DFT results

| Crystal | Symmetry | Functional | Result |
|---|---|---|---|
| Cs3Nb2Cl15 | P-1 | HSE06 | calculated electronic band gap 3.0 eV |
| LiCaLaIr$_{3}$ | R3m | PBEsol | magnetization M 0.0 μB per atom |
| LiLuCl$_{4}$ | P2/c | r²SCAN+D4 | calculated electronic band gap 5.3 eV |
| LaBN$_{2}$ | Cmc2$_{1}$ | r2SCAN | electronic part of the relative permittivity (ε$_{el}$) 6.20; minimum optical phonon frequency at q = 0 41 cm⁻¹; highest zone-centre phonon wavenumber with the longitudinal-optical (LO) correction 1318 cm⁻¹ |
| Mg$_{2}$ZnBN$_{3}$ | P6$_{3}$/mmc | r2SCAN | magnetization M 0.0 μB per atom |
| Sc$_{2}$B$_{3}$ | R$\bar{3}$m | r2SCAN | magnetization M 0.0 μB per atom |
| Y$_{2}$ReOs$_{3}$ | P6$_{3}$/mmc | r2SCAN | formation energy -0.3 eV per atom |
| Ge$_{2}$SiSe$_{4}$ | Pc | r2SCAN | conduction-band density of states effective mass 1.58 mₑ; electron effective mass in the lightest direction 0.61 mₑ; maximum directional electron effective mass 1.62 mₑ; energy separation to the next conduction band at the CBM 0.60 eV; m*$_{DOS}$,h 1.61 mₑ; hole effective mass in the lightest direction 0.21 mₑ |
| Hf$_{2}$TiSb | I4/mcm | r2SCAN | V/N 21 Å^3/atom |
| ThRhSi | P6$_{3}$/mmc | isotropic Eliashberg theory in PBEsol | superconducting critical temperature T$_{c}$ from the isotropic Eliashberg equations 12.9 K |
| Ge$_{5}$H$_{2}$I$_{2}$ | P$\bar{3}$m1 | r²SCAN+D4 | V/N 24 Å^3/atom |
| SrSnS$_{2}$ | Fd$\bar{3}$m | HSE06 | calculated direct band gap 2.33 eV |
| Ta2Pt2GaAl | Cmcm | HSE06 | V/N 16 Å^3/atom |
| tetragonal GeS2 | I-42d | r²SCAN+rVV10 | static dielectric constant 8 |
| Sr5Hg7Ti12O36 | Immm | r2SCAN | calculated Kane energy E$_{P}$ of the lowest direct interband transition 0.00 eV |
| Rb$_{2}$Ag$_{2}$SeS | Amm2 | r²SCAN+rVV10 | volumetric mass density 4.62 g/cm3; signed distance to the hull of all other phases (positive above) 19 meV/atom; cohesive energy 3.07 eV per atom |